Simulation summary

Crystal & Case & Theory & Remark & Result \\
\hline
an O vacancy with added 2 H near the interface of HfO2/SiO2 on Si0.75Ge0.25(001) strained to Si & 1.3 Å into the amorphous SiO2 from interface 1, the upper (001) face of Si0.75Ge0.25 against SiO2 & r²SCAN & one site in one model; this method missed its lab check & r(Si-H) at charge 0 1.476 Å; harmonic-approximation Si-H stretch wavenumber ν̃ at q = 0 2240 cm^-1; anharmonic Si-H stretch wavenumber, charge state 0 2171 cm^-1; harmonic ν̃(Si–D) for defect charge 0 1612 cm^-1; Si-D stretch frequency including anharmonicity, defect charge 0 1576 cm^-1 \\
Ti on Si's site with added H near the interface of nitrided SiO2 on the polar faces of 4H-SiC & 3.1 Å inside 4H-SiC at interface 1 with nitrided SiO2 (Si face, (0001)) & r²SCAN & one site in one model; its depth differs with its charge; this method missed its lab check & r(Si-H) at charge -1 1.478 Å; harmonic-approximation Si-H stretch wavenumber ν̃ at q = -1 2233 cm^-1; anharmonic Si-H stretch wavenumber, charge state -1 2163 cm^-1; harmonic ν̃(Si–D) for defect charge -1 1606 cm^-1; Si-D stretch frequency including anharmonicity, defect charge -1 1570 cm^-1 \\